Simulation summary

Within r²SCAN+rVV10, a surface O atom (bonded to H and Hf, and to Zr of the adsorbate; accepting an H bond from O; 1.7 Å below the adsorbate-free surface's top heavy atom) beside the adsorbed product of the step O-H* + ZrCp(NMe2)3 → O-Zr(C5H5)(NMe2)2* + HNMe2 on amorphous HfO2 with a surface OH density of 6.7 nm⁻² (adsorption density 0.84 nm⁻²) (remark: one small patch, and a learned potential made the glass; the product may have lower forms) is found to have a bond length O-H of 0.97 Å, a bond length O-Hf of 2.16 Å, a bond length O-Zr (to the adsorbate) of 2.43 Å and a hydrogen-bond length from H to its acceptor (accepted from O) of 1.95 Å.